Calculated properties

OH-terminated α-cristobalite SiO2(101) with 4.9 single Si-OH groups per nm², band of the C-C stretch of CH3 bonded to C (mixed with the rock of CH3 bonded to C; the higher in wavenumber of 2 such; one mode per cell) at the reacting site after the step O-HfCl3* + iPrOH → O-HfCl2(OiPr)* + HCl (earlier: HfCl4 binds at O-H and loses Cl as HCl), slab model with a cell area of 1.6 nm² by GGA-PBEsol (remark: such values missed their lab check in r2SCAN+rVV10; another conformer than in r2SCAN+rVV10; the product may have lower forms) => ω_harm 1127 cm⁻¹
bare GaN(10-10), band of the symmetric Mo-N stretch of N bonded to three Ga and Mo (mixed with the Ga-N stretch of N bonded to three Ga and Mo; one mode per cell) at the reacting site after the step MoO2Cl2 → MoO2Cl* + Cl*, 1.0 nm² cell by GGA-PBEsol (remark: the product may have lower forms) => ω_harm 676 cm⁻¹
Si(100)-(2×1), with one H on each dimer atom, band of the Mo-Cl stretch of Cl bonded to Mo (mixed with the skeletal bend at Mo bonded to Cl, two O and Si; one mode per cell) at the reacting site after the step Si-H* + MoO2Cl2 → Si-MoO2Cl* + HCl, 1.2 nm² cell by GGA-PBEsol (remark: another conformer than in r2SCAN+rVV10; the product may have lower forms) => ω_harm 435 cm⁻¹
monoclinic zirconium oxide, germanium–silicon complex (Ge_{Zr}–Si_{Zr}), charge -2, C1 symmetry, local vibrational mode: the highest of 3 by r²SCAN (remark: its lab check passed, but had no case like this; the structure may be metastable in r2SCAN) => harmonic vibrational wavenumber 921 cm⁻¹, wavenumber ν̃ in the harmonic approximation (Si-30 replacing Si-28 on the defect's Si site) 909 cm⁻¹
amorphous InGaZnO4 surface with 6.9 OH groups per nm², band of the rock of CH3 bonded to C (mixed with the C-C stretch of CH3 bonded to C; the 3rd highest in wavenumber of 3 such; 2 modes per cell) at the reacting site before the step O-SiH2(NHtBu)* + H2O → O-SiH2(OH)* + tBuNH2 (earlier: SiH2(NHtBu)2 binds at O-H and loses NHtBu as tBuNH2), slab model with a cell area of 1.2 nm² by r2SCAN+rVV10 (remark: such values missed their lab check in r2SCAN+rVV10; one small patch, and a learned potential made the glass) => intensity-weighted band center in the harmonic approximation 939 cm⁻¹, harmonic frequency with H replaced by D 754 cm⁻¹
hydroxyl-covered wurtzite-type ZnO(0001) with 5.6 bridged OH groups per nm², band of the Mo-O stretch of OH bonded to Mo and Zn (mixed with the skeletal bend at Zn bonded to four O; one mode per cell) at the reacting site after the step O-H* + MoO2Cl2 → O-MoO2Cl* + HCl, slab model with a cell area of 1.1 nm² by GGA-PBEsol (remark: such values missed their lab check in r2SCAN+rVV10; the slab has an unscreened polarization field; the product may have lower forms) => ω_harm 471 cm⁻¹
β-Si3N4(0001) with 6.0 NH2 and 6.0 NH per nm², band of the antisymmetric N-H stretch of NH2 bonded to Hf (2 modes per cell) at the reacting site after the step N-Hf(NH2)(NMe2)2* + NH3 → N-Hf(NH2)2(NMe2)* + HNMe2 (earlier: Hf(NMe2)4 binds at N-H and loses NMe2 as HNMe2, then NH3 replaces the grafted group's NMe2 with NH2, releasing HNMe2), 1.5 nm² cell by GGA-PBEsol (remark: such values missed their lab check in r2SCAN+rVV10; another conformer than in r2SCAN+rVV10; the product may have lower forms) => intensity-weighted band center in the harmonic approximation 3508 cm⁻¹
amorphous HfO2 surface with 6.7 OH groups per nm², band of the O-H stretch of OH bonded to two Hf (one mode per cell) at the reacting site before the step O-H* + HfCl4 → O-HfCl3* + HCl, slab model with a cell area of 1.2 nm² by r2SCAN+rVV10 (remark: such values missed their lab check in r2SCAN+rVV10; one small patch, and a learned potential made the glass) => ω_harm 3816 cm⁻¹, anharmonic frequency (Morse estimate) 3628 cm⁻¹, harmonic frequency with H replaced by D 2779 cm⁻¹
pristine Ru(0001), band of the skeletal bend at C bonded to O, Ru and W (mixed with the skeletal bend at W bonded to four C and four Ru; the lower in wavenumber of 2 such; one mode per cell) at the reacting site after the step W(CO)5* → W(CO)4* + CO* (earlier: W(CO)6 dissociates at its bond to CO), slab model with a cell area of 1.0 nm² by GGA-PBEsol (remark: such values missed their lab check in r2SCAN+rVV10; the product may have lower forms) => ω_harm 339 cm⁻¹
bare Mo(110), band of the symmetric N-C stretch of CH3 bonded to N (one mode per cell) at the reacting site after the step SiMe3(NMe2) → SiMe3* + NMe2*, 1.1 nm² cell by GGA-PBEsol (remark: such values missed their lab check in r2SCAN+rVV10; the product may have lower forms) => ω_harm 916 cm⁻¹
diamond-cubic Ge (Fd-3m), Si on Ge's site next to interstitial O, at the measured lattice, charge 0, Cs symmetry, local vibrational mode: the highest of 4, shared by the defect's O and Si by GGA-PBEsol => harmonic wavenumber for a supercell of 64 lattice sites with single-k-point sampling 967 cm⁻¹
3C-carborundum, phosphorus–vacancy complex (P_{Si}–V_{Si}), 3C polytype, charge -1, Cs symmetry, local vibrational mode: the 2nd highest of 3, mostly of atoms other than the defect's P, in a phonon gap by r²SCAN (remark: its lab check passed, but had no case like this) => harmonic vibrational wavenumber 722 cm⁻¹